Sc3ZnO [P63/m] by revTPSS (remark: doubtful: it includes the strain energy of another functional's geometry) → energy of formation -1.34 eV per atom
SrCaZnS3 [C2/c] by PBEsol → volume 21.7 Å³ per atom
HfZrSi2O8 [I-4], +2.4% biaxial strain in the (001) plane, other dimensions held by PBEsol → computed band gap 4.11 eV
WRh2Ni [I4/mmm] by AM05 → computed band gap 0.00 eV
Li4CuSi [P4/mmm], on the lattice of Au4CuSi by r2SCAN → density of states within about 0.2 eV of the Fermi level 0.362 states/eV per atom, Drude plasma energy (mean over directions) 3.578 eV, Drude plasma energy (in the basal plane) 4.036 eV, Drude plasma energy (along c) 2.412 eV, resistivity times mean free path, ρλ (mean over directions) 20.05 10⁻¹⁶ Ω m², resistivity times mean free path, ρλ (in the basal plane) 16.35 10⁻¹⁶ Ω m²
CaPd2SiAs [I4mm] by LDA → volume 17.2 Å³ per atom
MnPt5 [Cmmm] by HSE06 → bulk modulus 233 GPa
ScInN2 [P-4m2], -0.75% uniaxial strain along [001] by HSE06 → computed smallest direct gap 2.944 eV
Al6WO12 [R-3] by HSE06 (remark: doubtful) → mean electron mass 5.91 electron masses
Pt2Pd2In [Immm] by r²SCAN+D3(BJ) → volume 15.7 Å³ per atom
Cu3AsS4 [P-43m], +2.4% biaxial strain in the (001) plane by r2SCAN (remark: without LO-TO splitting) → top optical phonon 318 cm⁻¹
Co2FePb [Fm-3m] by SCAN (remark: doubtful: it includes the strain energy of another functional's geometry) → energy of formation 0.24 eV per atom